formula; system; functional; remark; C_Q (e²qQ/h) of ¹⁷O [MHz]
amorphous InGaZnO4; "O atom (bonded to 2 In and 2 Zn; 3.79 Å from the defect) at an O vacancy (charge +2; the missing O was bonded to 1 In and 2 Zn; nearest metals In at 2.2 Å, Zn at 2.4 Å, Zn at 2.5 Å, Ga at 2.7 Å and Ga at 2.8 Å)"; LAK on r2SCAN geometries; "such values missed their lab check; a learned potential made the glass"; 3.09